Computed values

DFT (r2SCAN) run on NiPt3Si4 in P21/m, no. 11 finished: bulk modulus = 189 GPa
r²SCANh, of the electrons alone, at long wavelengths run on Cu3Ta7O19 in P63/m, no. 176 finished: refractive index = 2.347, birefringence = 0.050
DFT (r2SCAN) run on Ca3As2O6 in R-3, no. 148, (11-23) surface plane finished: surface energy = 0.52 J/m²
DFT (r2SCAN) run on YScSi2O4N2 in P-1, no. 2 finished: formation energy = -2.81 eV per atom
G0W0 from r²SCAN, with spin-orbit coupling where it matters, averaged at 300 K, over all directions run on PtS2 in R-3m, no. 166 finished: mean electron mass by G0W0 = 0.54 mₑ
r²SCAN+rVV10 run on NbS2 in C2/m, no. 12, (100) surface plane finished: work function = 5.54 eV
r²SCAN+rVV10 run on Li2Mg4Pd4GeSb3 in Cmm2, no. 35 finished: least plasma energy over polarisations = 4.52 eV, ratio of the second-greatest to the greatest of the three principal plasma energies = 0.99, share of sunlight that a flat surface absorbs = 44 %, transmittance of daylight through a film 10 nm thick = 68 %, plasmonic quality −ε1/ε2 at 633 nm = 0.00, reflectance at 633 nm = 9 %
r²SCAN+rVV10 run on C2H2B3N3 in R3m, no. 160 finished: density = 2.13 g/cm³, energy above competing phases = 17 meV/atom, cohesive energy = 6.23 eV/atom
G0W0 with spin-orbit coupling run on CaGaB2O5(OH) in Pna21 finished: calculated band gap = 7.47 eV
DFT (r2SCAN) run on SrHfS3 in R-3, no. 148, (10-17) surface plane finished: surface energy = 0.54 J/m²
DFT (r2SCAN) run on BaTa2Si4O14 in Pc, no. 7 finished: formation energy = -3.13 eV per atom
DFT (r2SCAN) run on ordered MgSn0.5Ge0.5Sb2 in I-4, no. 82, (110) surface plane finished: surface energy = 0.52 J/m²
r²SCANh run on CuAu-ordered Ga0.5Al0.5As in P-4m2, no. 115 finished: formation energy = -0.56 eV per atom
DFT (r2SCAN) run on Cu4Mo5O17 in P-1 finished: bulk modulus = 86 GPa
DFT (r2SCAN) run on Cd3FeSe4 in Pmm2, no. 25 finished: largest atomic moment = 3.35 μB, magnetisation = 0.00 T, lead of parallel spins over the best other order = -27 meV per magnetic atom
hybrid DFT (HSE06) run on Cs2LiAlCl6 in P-3m1, no. 164 finished: calculated band gap = 6.24 eV